Calculated properties

Q: What does SevenNet-0 (machine-learned potential) give for germanium substituting for aluminum (next to 4 As) in Ga5Al2P3As4 in P1, #1 (1 in 4)?
A: The substitution energy E_sub is 1.0 eV.

Task: estimate the SCAN+rVV10 result for molybdenum substituting for bismuth in BaBi2O6 in Fddd, #70 (1 in 8) (remark: doubtful: it includes the strain energy of another functional's geometry).
Answer: substitution energy E_sub -5.0 eV

Task: estimate the r2SCAN+D3(BJ)-ATM result for Pd substituting for Si (site 1 of 2) in alpha-Si3N4 in P31c (1 in 12) (remark: doubtful: it includes the strain energy of another functional's geometry).
Answer: substitution energy E_sub 8.4 eV

Task: estimate the DFT-HSE06 result for hafnium substituting for copper in 3R delafossite YCuO2 (1 in 7) (remark: doubtful: two programs disagree under PBEsol).
Answer: substitution energy E_sub 0.4 eV

Q: What does PET-MAD-S 1.6 (machine-learned potential) give for zinc substituting for aluminum in La2Ni4AlP3 in P-4m2, #115 (1 in 4)?
A: The substitution energy E_sub is 0.5 eV.

Q: What does DFT-PBEsol give for Cl substituting for Br (next to 6 K) in CsK2Br3 in P-3m1 (1 in 12)?
A: The substitution energy E_sub is -0.2 eV.

Q: What does r2SCAN+rVV10 give for palladium substituting for ruthenium in B2 RuAl (1 in 16)?
A: The substitution energy E_sub is -1.0 eV.

Q: What does r2SCAN+rVV10+SOC give for lithium substituting for tin in rock-salt SnSe (1 in 16) (remark: doubtful)?
A: The substitution energy E_sub is -1.6 eV.

Task: estimate the DFT-HSE06 result for iron substituting for aluminum in NiZnAl4 in Fddd, #70 (1 in 16).
Answer: substitution energy E_sub 1.2 eV

Task: estimate the rVV10 result for Co substituting for Se in β-GaSe in P63/mmc (1 in 16).
Answer: substitution energy E_sub 3.7 eV

Q: What does PET-OMat-S (machine-learned potential) give for antimony substituting for sulfur (site 2 of 2) in Hf2TaS4Se2 in P-3m1, #164 (1 in 16) (remark: doubtful: it includes the strain energy of another functional's geometry)?
A: The substitution energy E_sub is 3.1 eV.

Task: estimate the DFT (LDA) result for arsenic substituting for selenium (8-fold site) in ZrSe2 in P4/nmm, #129 (1 in 16) (remark: doubtful: it includes the strain energy of another functional's geometry).
Answer: substitution energy E_sub 0.9 eV

Task: estimate the PET-OMat-S+D3(BJ) (machine-learned potential) result for bismuth substituting for antimony (site 1 of 2) in GeSbF5 in P1, #1 (1 in 4).
Answer: substitution energy E_sub -0.4 eV

Q: What does optPBE-vdW give for vanadium substituting for calcium in K2NiF4-type Ca2SiO4 (1 in 10)?
A: The substitution energy E_sub is 4.5 eV.

Q: What does DFT-PBEsol give for Ti substituting for Ag in AgGaTe2 in I-42d (1 in 8)?
A: The substitution energy E_sub is 0.8 eV.

Q: What does DFT-HSE06 give for nickel substituting for copper in orthorhombic CuGeO3 in Pmma, #51 (1 in 6) (remark: not the ground state; doubtful: it includes the strain energy of another functional's geometry)?
A: The substitution energy E_sub is -1.1 eV.